Crystal & System & Theory & Remark & Result \\
\hline
Sn(NMe2)4 adsorbed on amorphous SiO2 with 4.1 Si-CH3 per nm² & coverage 0.69 × 10¹⁴ cm⁻², molecular state & r²SCAN+rVV10 & one small patch, and a learned potential made the glass & shortest non-bonded adsorbate N to surface H distance 2.39 Å; largest change in d(Sn–N) from the free to the adsorbed molecule -0.017 Å; largest change in d(C–H) from the free to the adsorbed molecule 0.012 Å; largest change in d(C–N) from the free to the adsorbed molecule -0.010 Å \\
NH3 adsorbed on diamond(111), with one H on each top C atom & coverage 1.14 per nm², intact & r²SCAN+rVV10 & - & shortest non-bonded adsorbate N to surface H distance 2.70 Å; largest change in d(N–H) from the free to the adsorbed molecule 0.001 Å \\